When CdSiNSb (space group P3m1) (+1.5% uniaxial strain along [1-100]) is calculated with PW91 (remark: without LO-TO splitting), the highest zone-center phonon is 827 cm-1.
We ran PBE on tetragonal Al$_{2}$ScInN$_{4}$ (space group I-4m2) and found that its formation energy is -1.03 eV/atom.
We ran PET-OMat-S (machine-learned potential) on rhombohedral Zn$_{2}$GaIn$_{3}$O$_{8}$ (space group R-3m) ((0001) biaxial strain, ε = +2.4%) and found that its volume is 13.0 Å³/atom.
We ran HSE06@PBE on hexagonal Na$_{2}$SrSnO$_{4}$ (space group P-6m2) (-1.6% [0001] uniaxial strain) and found that its calculated smallest direct gap is 2.388 eV.
We ran PBE+D3(BJ) on 2H-tungsten diselenide (space group P6$_{3}$/mmc) (-4.5% [0001] uniaxial strain) and found that its lowest optical phonon at the zone centre (negative if imaginary) is 35.58 cm⁻¹, its mean electronic relative permittivity is 14.26 and its long-wavelength refractive index (mean over directions) is 3.777. In the lab, unstrained WSe2 (P63/mmc) shows a refractive index of 4.5.
We ran revPBE on cubic MgCr$_{4}$O$_{8}$ (space group F-43m) (FM spin arrangement) and found that its density of states within about 0.4 eV of the Fermi level is 0.507 states/eV per atom, its spin polarisation near the Fermi level is 99.98 % and its largest spin moment on one atom is 2.264 μB.
When orthorhombic HFeSe$_{2}$ (space group Cmcm) is calculated with r2SCAN, the density of states within about 0.2 eV of the Fermi level is 0.363 states/eV per atom, the spin polarisation near the Fermi level is -24.78 % and the largest spin moment on one atom is 1.487 μB.
When hexagonal InAl$_{3}$C$_{3}$ (space group P-6m2) (-0.75% [1-100] uniaxial strain) is calculated with PBEsol, the lattice constant a is 3.388 Å, the lattice constant c is 9.439 Å, the density is 4.077 g/cm³, the mean distance to the nearest neighbour is 2.016 Å, the shortest distance from Al to its first shell of neighbours is 1.961 Å and the longest distance from Al to its first shell of neighbours is 2.130 Å.
When ZrTiS4 (space group P-3m1) (+3% biaxial strain in the (0001) plane) is calculated with PBE+D3(BJ), the strain normal to the (0001) plane is -1.218 %.
We ran PBEsol on trigonal ordered Sn$_{0.25}$Si$_{0.75}$C (space group P3m1) ((0001) biaxial strain, ε = +2%) and found that its lattice constant a is 3.263 Å, its lattice constant c is 10.48 Å, its density is 4.313 g/cm³, its mean distance to the nearest neighbour is 1.916 Å, its shortest distance from Sn to its first shell of neighbours is 2.076 Å and its longest distance from Sn to its first shell of neighbours is 2.199 Å.
We ran PBE+D3(BJ) on triclinic SiGe$_{3}$N$_{4}$O$_{2}$ (space group P1) (+1.6% [010] uniaxial strain) and found that its electron effective mass is 0.38 m_e.
When orthorhombic Fe$_{2}$CoPt (space group Pmmm) is calculated with EAM (force field) (remark: without LO-TO splitting), the highest zone-center phonon is 281 cm-1.
We ran PBEsol on BaCaHf2O6 (space group Fm-3m) (remark: without LO-TO splitting) and found that its highest zone-center phonon is 857 cm-1.
We ran PBE on tetragonal CaSnZr$_{2}$S$_{6}$ (space group P4/mmm) and found that its formation energy is -1.14 eV/atom.
We ran LDA on cubic V$_{2}$InO$_{4}$ (space group Fd-3m) (remark: not the ground state) and found that its calculated band gap is 0.00 eV.
When trigonal Y$_{2}$Al$_{5}$BN$_{8}$ (space group P3m1) (pressurized to 9 GPa) is calculated with PBE, the calculated band gap is 1.69 eV.